Simulation summary

| Compound | Space group | Case | Functional | Remark | Result |
|---|---|---|---|---|---|
| NaSr2InI2Br4 | P1 | at p = 1 GPa | r²SCAN | - | lattice parameter a 7.584 Å; length of lattice vector b 7.970 Å; length of lattice vector c 8.148 Å; crystal density 3.927 g/cc; mean nearest-neighbour distance 3.025 Å; distance from bromine to the closest atom in its first coordination shell 2.898 Å |
| Fe7Ni | R-3m | - | EAM (force field) | - | lowest optical phonon frequency at Γ (imaginary shown as negative) 135.1 cm^-1 |
| calcium magnesium nitride (CaMg2N2) | P-3m1 | -2.25% uniaxial deformation along [0001] | GGA-PBEsol | - | volume 12.8 Å³ per atom |
| indium gallium yttrium nitride (InGaY4N6) | Cm | - | vdW-DF3-opt2 | - | harmonic mean of the directional hole effective masses 0.466 mₑ |
| sodium strontium phosphide (NaSrP) | F-43m | - | SCAN | - | calculated direct band gap 2.176 eV |
| Mn-Bi compound Mn2Bi | P4/nmm | - | GGA-PBEsol | not the ground state | volume 16.8 Å³ per atom |
| BeHg3S4 | I-42m | +1% biaxial strain in the (001) plane | HISS | - | volume 22.1 Å³ per atom |
| calcium lanthanum nickel silicide (CaLaNi2Si4) | Amm2 | +3% equibiaxial strain in (100) | GGA-PBEsol | without LO-TO splitting | top zone-centre optical mode 383 cm^-1 |
| AgAl3As2Te2 | P-4m2 | - | PET-MAD-S 1.6 (machine-learned potential) | - | lowest optical phonon frequency at Γ (imaginary shown as negative) 34.45 cm^-1; lattice thermal conductivity at 300 K, averaged over x, y and z 3.463 W m⁻¹ K⁻¹; lattice thermal conductivity κ_⊥ (normal to c) at 300 K 4.461 W m⁻¹ K⁻¹; c-axis κ_lat at 300 K 1.468 W m⁻¹ K⁻¹; average lattice thermal conductivity of the isotopically pure crystal at 300 K 3.491 W m⁻¹ K⁻¹ |
| Cd2SbAsBr2 | Pm | - | optB88-vdW | - | volume 30.6 Å³ per atom |
| scandium nitride (Sc3N2) | P-3m1 | - | r2SCAN+SOC | - | D(E) averaged from about 0.2 eV below to about 0.2 eV above E_F 0.321 states/eV per atom |
| SrCaNBr | P6_3mc | - | r2SCAN+D4 | - | lowest optical phonon frequency at Γ (imaginary shown as negative) 52.14 cm^-1; average electronic part of the relative permittivity 4.580; long-wavelength refractive index n_∞ averaged over polarisation directions 2.140; birefringence n_∥ − n_⊥ relative to the optic axis -0.041 |